Q: What does DFT-r2SCAN give for Sc6BiSbPS3 (C2, no. 5)?
A: The volume per atom is 20.7 A^3/atom.